Compound, Symmetry, Case, Theory, Remark, ³⁵Cl isotropic HFCC [MHz], ³⁵Cl dipolar hyperfine constant T (A∥ = a_iso + 2T) [MHz]
α-aluminum oxide, R-3c, "chlorine–germanium complex (Cl_O–Ge_Al), charge -1, spin 1/2, about C1 symmetry, nucleus: Cl with 3 Al at 2.12 to 2.22 Å and 1 Ge at 2.65 Å, part of the defect, 2.65 Å from the atom with the most spin", DD-PBE0 on HSE06 geometries, the isotropic part lacks core polarization, 37.9, 4.37
beta-gallium(III) oxide, C2/m, "beryllium–chlorine complex (Be_Ga–Cl_O), charge +1, spin 1/2, on the Ga site with 4 O at a mean 1.84 Å and the O site with 3 Ga at a mean 1.91 Å, about C1 symmetry, nucleus: Cl with 1 Be at 2.15 Å and 2 Ga at 2.36 to 2.40 Å, part of the defect, 2.89 Å from the atom with the most spin", DD-PBE0 on HSE06 geometries, the isotropic part lacks core polarization, 3.43, 4.70
baddeleyite (zirconium dioxide), -, "carbon–chlorine complex (C_O–Cl_O), charge -2, spin 1/2, on the O site with 4 Zr at a mean 2.21 Å and the O site with 3 Zr at a mean 2.09 Å, about C1 symmetry, nucleus: Cl with 3 Zr at 2.41 to 2.64 Å, 2 O at 2.63 to 2.69 Å and 1 C at 2.72 Å, part of the defect, 2.41 Å from the atom with the most spin", HSE, the isotropic part lacks core polarization; in a test radical the isotropic part was over 25% off the all-electron value, -2.95, -0.41